formula, space group, case, functional, remark, ω_max(Γ) [cm-1]
ZrPdCuSn, F-43m, -, r2SCAN, without LO-TO splitting, 168
Pd₃Zn intermetallic, Pm-3m, (001) plane strained biaxially by +1.5%, PET-OMAD-S (machine-learned potential), without LO-TO splitting, 229
fluorite-type purple plague, -, -, LDA, without LO-TO splitting, 271
La₆As₂PSb₃, C2/m, -, MACE-MPA-0 (machine-learned potential), without LO-TO splitting, 190
hexagonal InFeO₃, P6₃/mmc, external pressure of 9 GPa, HSE06, not the ground state; without LO-TO splitting, 709
lithium zinc nitride Li₄ZnN₂, R-3m, -, LDA, without LO-TO splitting, 732
Cd₄MgZnSe₅Te, Cm, (001) plane strained biaxially by -2%, PBEsol, without LO-TO splitting, 304
CdIn2GeSbAs3, Cm, "+1.5% uniaxial strain along [010], other dimensions held", r2SCAN, "doubtful: differences from other cells or methods may come from unequal k-meshes, smearings or other settings; without LO-TO splitting", 245